Calculated properties

## h-BN (P63/mmc), Si on B's site, at the measured lattice, charge 0, spin 1/2, about C3v symmetry, nucleus: B with 3 N at 1.45 Å, 3.28 Å from the atom with the most spin, mean of 3 alike
r²SCAN on HSE06 geometries results
remark: in a test radical the isotropic part was over 25% off the all-electron value
a_iso(¹¹B): -1.27 MHz
¹¹B anisotropic hyperfine constant b (A∥ = a + 2b): 0.98 MHz

## 4H-SiC, B incorporated on the C sublattice adjacent to Be incorporated on the Si sublattice, 4H polytype, charge 0, spin 1/2, on the hexagonal site of Si and the quasi-cubic site of C, about Cs symmetry, nucleus: B with 3 Si at 1.93 to 1.96 Å, part of the defect and with the most spin
DD-PBE0 on HSE06 geometries results
remark: this charge is never the stable one; probably depends on the cell's size
a_iso(¹¹B): 0.05 MHz
¹¹B anisotropic hyperfine constant b (A∥ = a + 2b): 10.9 MHz
¹¹B quadrupolar coupling constant CQ: 5.12 MHz
local spin population from Voronoi analysis: 0.127 electrons